r²SCAN predicts that a neutral vacant Ti site (Va_{Ti}) (site 1 of 2) in Ti6CO2 (space group #58) (pure-element reservoirs, 36-atom supercell) has an energy of formation of 3.5 eV.
PBEsol predicts that Ti2TaSi5Ge (space group #1) has an electronic density of states near the Fermi level (within about 0.4 eV) of 0.317 states/eV per atom, a VRH shear modulus G of 136.3 GPa, a Young's modulus E in the Hill approximation of 320.4 GPa, a highest Gamma-point phonon wavenumber of the calculated cell of 394.2 cm-1, a ΔH_mix relative to Ti2TaGe6 (C222) and Ti2TaSi6 (C222) of 8.621 meV atom⁻¹ and a VRH Poisson's ratio of 0.175.